Compound; Space group; System; Method; Remark; Result
amorphous InGaZnO_x (In/Ga/Zn molar ratio 2/3/1); -; "O atom (bonded to 2 Ga and 1 Zn; 2.81 Å from the defect) at an O vacancy holding two H (charge 0; as two H on metals; the missing O was bonded to 1 In and 2 Ga; nearest metals Ga at 2.0 Å, In at 2.1 Å, Ga at 2.5 Å, In at 3.0 Å and Ga at 3.4 Å)"; r2SCAN; "not checked against measurements; a learned potential made the glass; with the core hole its sign may differ"; "initial-state chemical shift of the O 1s binding energy from its mean in the defect-free film 0.14 eV; ΔEB(O 1s, initial state) with respect to the same site in the defect-free cell 0.11 eV"
Si(001)-2×1 with adsorbed H on all spectator sites; -; band of the antisymmetric C-H stretch of CH3 bonded to Si (2 modes per cell) at the reacting site after the step SiH3CH3(g) → SiH3* + CH3* (at the two atoms of one dimer (bare Si and bare Si)), 2.4 nm² supercell; rev-vdW-DF2; "not checked against measurements; the product may have lower forms"; IIR per cell (E ⊥ surface) 0.2 km/mol
amorphous In-Ga-Zn oxide (In:Ga:Zn = 1:4:1); -; "Zn atom (neighbours O at 1.84, 1.85 and 1.98 Å; nearest metal In at 3.07 Å; 3.83 Å from the defect) at an O vacancy (charge +2; the missing O was bonded to 1 In and 2 Ga; nearest metals Ga at 2.1 Å, In at 2.1 Å, Ga at 2.6 Å, Ga at 3.0 Å and In at 3.5 Å)"; LAK on r2SCAN geometries; "such values missed their lab check; a learned potential made the glass"; "⁶⁷Zn quadrupole coupling constant (C_Q) 47.7 MHz; EFG asymmetry parameter η 0.70"
4H-SiC; P63mc; Au on Si's site, 4H polytype, charge 0, spin 3/2, on the hexagonal site of Si, about C3v symmetry, nucleus: Au with 4 C at 2.12 to 2.13 Å, part of the defect and with the most spin; PBEsol on HSE06 geometries; "transition-metal guests' couplings missed their lab check; the orbital term is left out, and may be large"; "¹⁹⁷Au isotropic hyperfine coupling constant -33.1 MHz; axial hyperfine constant b of the ¹⁹⁷Au nucleus (where A∥ = a + 2b) -0.15 MHz"
the gas-phase silylation CoCl2 + Si2H6 → Co(SiH3)Cl + SiH3Cl; -; -; ωB97X-D3(BJ); -; "activation entropy at 298 K and 1 bar from separated reactants, quartet path -146.0 J/(mol K); zero-point part of the activation enthalpy, quartet route, from infinitely separated reactants 5.4 kJ/mol"
SiO₂(101) surface (α-cristobalite) bearing 4.9 OH/nm² as single silanols; -; "reaction O-Mn(EtCp)* + H2O + H2O → O-Mn(OH)* + EtCpH + H2O (co-reactant's ligand exchange; following O-H* + Mn(EtCp)2 → O-Mn(EtCp)* + EtCpH; the grafted Mn is bonded to one O and one OH of the surface), surface cell area 1.63 nm²"; r2SCAN+rVV10; -; Bader partial charge of the reacting manganese atom at the transition state 1.46 e
tetragonal AlInP₂; #115; zinc interstitial (Znᵢ); HSE06; -; "nearest-neighbour Zn–P distance, charge state +2 2.40 Å; nearest-neighbour Zn–P distance, charge state +1 2.42 Å; nearest-neighbour Zn–Al distance, charge state 0 2.53 Å"
a single Bi adatom on Al(110); -; -; r2SCAN+rVV10; -; energy change when the adatom swaps with a surface atom 0.704 eV
amorphous In-Zn-O with In:Zn = 1:2; -; "Zn atom (with a share of the trapped electrons; neighbours O at 1.94, 1.98 and 2.02 Å; nearest metal Zn at 2.42 Å; 2.9 Å from the defect) at an O vacancy holding one H (charge -1; as H on metal; the missing O was bonded to 3 In and 2 Zn; nearest metals In at 1.8 Å, Zn at 2.1 Å, In at 2.3 Å, In at 2.8 Å and Zn at 2.9 Å)"; LAK ΔSCF on r2SCAN geometries; "not checked against measurements; a learned potential made the glass; it may ionize in a larger cell; metals trap two of the electrons, and in HSE06 such forms are almost never as stable as charge +1; without the cell's charged background, about 0.2 eV higher per unit of positive charge"; ΔEB(Zn 2p) with respect to the pristine-film Zn average -0.15 eV
amorphous InGaZnO_x (In/Ga/Zn molar ratio 1/1/2); -; Ga atom (bonded to 4 O at 1.81 to 1.87 Å), sample 8, generated by quenching, no defect introduced; r2SCAN; "such values missed their lab check; a learned potential made the glass"; "⁷¹Ga NMR quadrupolar coupling parameter C_Q 16.0 MHz; EFG asymmetry parameter η 0.39"
substitutional tin on an tantalum site in a-Ta₄N; -; sample mean, one value per site; RPBE on r2SCAN geometries; "not checked against measurements; a learned potential made the glass; some hops don't start from their lowest state; some hops differ from the host atom's; only 2 sites gave a value; sites were chosen for an easy hop of the host's atom"; binding energy to a neighboring Ta vacancy (positive = attractive) 0.34 eV
pseudomorphic Al0.25Ga0.75As on GaAs(001); -; "Ga atom (bonded to 4 As at 2.44 to 2.49 Å; 2.5 Å from the defect's centre; 6.3 Å into the Al0.25Ga0.75As from the interface) at interstitial H (charge -1; 4.8 Å into the Al0.25Ga0.75As from the interface) in a stack"; HSE06 ΔSCF; "atoms' shifts narrowly missed their lab check; one small model of the interface; the alloy is an ordered stand-in; includes this model's interface dipole"; Ga 2p BE shift (reference: mean line position inside defect-free GaAs) -0.33 eV
surface reaction SiI₃CH₃_ads → SiI₂CH₃_ads + I_ads on single-crystal Mo(110); -; -; harmonic transition-state theory on rev-vdW-DF2; "this method missed its lab check on barriers; it probably has a faster way to split; no saddle, as the path falls straight to the products; a reactant or product has no intact minimum; further bonds break past the saddle"; log10 kb (s⁻¹ per site, unit coverages) at 300 °C -9.7
cluster of 6 W atoms on the bare monoclinic ZrO₂(1̄11) surface; -; unreacted with the surface; PBEsol; "the same calculation in r2SCAN+rVV10 missed its lab check; rests on an intact structure that is metastable against reacting with the surface"; relative energy of the upright or heaped isomer with respect to the flat-lying isomer -1.57 eV
HfSiO4; I41/amd; Al on Si's site next to La on Hf's site, charge -1, spin 1/2, about C1 symmetry, nucleus: Si with 4 O at 1.62 to 1.64 Å, 2.95 Å from the atom with the most spin; DD-PBE0 on HSE06 geometries; the isotropic part lacks core polarization; "²⁹Si a_iso 6.12 MHz; anisotropic ²⁹Si hyperfine constant b (A∥ = a + 2b) -0.49 MHz"
amorphous Ga-Zn-O with Ga:Zn = 2:1; -; "O atom (bonded to 2 Ga and 1 Zn; 3.10 Å from the defect) at an O vacancy holding one H (charge +1; as H on metal; the missing O was bonded to 2 Ga and 2 Zn; nearest metals Ga at 2.2 Å, Zn at 2.4 Å, Ga at 2.4 Å, Zn at 2.6 Å and Ga at 3.5 Å)"; HSE06 on r2SCAN geometries; "such values missed their lab check; a learned potential made the glass"; ¹⁷O quadrupolar coupling constant C_Q 4.93 MHz
wurtzite AlN; P63mc; Ga on Al's site next to interstitial N, in its lowest form at each charge; DD-r2SCAN; not checked against measurements; "defect relaxation volume in charge state +2 at EF = E_VBM 14.1 Å^3; defect relaxation volume in charge state +2 at EF = E_CBM 28.1 Å^3; strain derivative of the defect formation energy, dE_f/dε, for biaxial tension in the (001) plane, q = +2, EF at the VBM -40 meV/%; strain derivative of the defect formation energy for uniaxial stress along [100] (tensile strain positive), charge state +2, EF at the VBM, minimum over defect orientations -21 meV/%; maximum strain derivative of the defect formation energy over orientations, uniaxial tension along [100], charge state +2, Fermi level at the VBM -5 meV/%"
amorphous In-Ga-O with In:Ga = 1:2; -; "O atom (bonded to 2 In and 1 Ga; 3.97 Å from the defect) at an O vacancy (charge +2; the missing O was bonded to 1 In and 2 Ga; nearest metals Ga at 2.1 Å, In at 2.1 Å, Ga at 2.2 Å, Ga at 2.6 Å and Ga at 3.4 Å)"; r2SCAN; "such values missed their lab check; a learned potential made the glass"; "¹⁷O quadrupolar coupling constant C_Q 5.33 MHz; EFG asymmetry parameter η 0.28"
Al₀.₂₅Ga₀.₇₅N/GaN(0001) with the Al₀.₂₅Ga₀.₇₅N coherently strained to the substrate; -; "N atom (bonded to 4 Ga at 1.89 to 1.99 Å; 3.2 Å from the defect's centre; 1.6 Å into the GaN from the interface at the Ga face (0001) of GaN) at an N vacancy with added H (charge +2; 1.4 Å into the GaN from the interface at the Ga face (0001) of GaN) in a stack"; PBEsol ΔSCF on HSE06 geometries; "atoms' shifts narrowly missed their lab check; one small model of the interface; the alloy is an ordered stand-in; the passivant doesn't stay bonded at the defect"; "N 1s BE shift (reference: mean line position inside defect-free GaN) 0.84 eV; N 1s initial-state shift with respect to the average binding energy in the interior of the GaN without the defect 0.90 eV; N 1s CLS, final-state term (zero at the mean line inside defect-free GaN) -0.06 eV"
Ni(iPr-amd)2 adsorbed on Al/Ni-terminated NiAl(110) precovered with 4.9 C2H5 per nm²; -; 1.64 nm² cell, iPr-amd: N,N'-diisopropylacetamidinate; rev-vdW-DF2; this method missed its lab check on clean surfaces; adsorption energy E_ads (negative = bound) -0.93 eV
SiCl3CH3 adsorbed on Ni/Si-terminated NiSi(010) (axes b < a < c); -; -; rev-vdW-DF2; this method missed its lab check on binding energies; "harmonic-oscillator adsorption free energy at 10 Pa, 200 °C 0.77 eV; harmonic-oscillator adsorption free energy at 10 Pa, 300 °C 1.01 eV; harmonic-oscillator adsorption free energy at 10 Pa, 400 °C 1.24 eV"
beta-Si₃N₄; -; carbon–silicon complex (C(N)–Si(N)), charge +1, spin 1/2, on the N site with 3 Si at a mean 1.73 Å and the N site with 3 Si at a mean 1.73 Å, about C1 symmetry, nucleus: N with 3 Si at 1.69 to 1.75 Å, 3.04 Å from the atom with the most spin; HSE06; this charge is never the stable one; "isotropic hyperfine parameter A_iso of ¹⁴N 19.0 MHz; nitrogen-14 anisotropic hyperfine parameter (A∥ − a)/2 4.99 MHz; e²Qq/h (¹⁴N) -1.76 MHz; EFG asymmetry parameter η 0.08; Voronoi atomic spin population ρ 0.091 electrons; s-projected spin magnetization within the atom's PAW sphere 0.007 electrons"
NH-decorated O vacancy near the interface of orthorhombic Hf₀.₅Zr₀.₅O₂(100) on an amorphous SiO₂ layer; -; offset 0.3 Å from interface no. 1 toward the interior of the orthorhombic Hf₀.₅Zr₀.₅O₂; HSE06; "one site in one model; the passivant doesn't stay bonded at the defect; its depth differs with its charge; this method missed its lab check"; isotropic N-14 hyperfine coupling constant of the atom with the largest spin density, charge state +5 15.1 MHz
SiH₂Cl₂ adsorbed on bare W-terminated WC(0001); -; non-dissociative adsorption, θ = 1.14 nm⁻²; vdW-DF2; "the same calculation in r2SCAN+rVV10 missed its lab check; at best metastable, as a reacted form is lower in r2SCAN+rVV10"; adsorption energy (negative if bound) -1.64 eV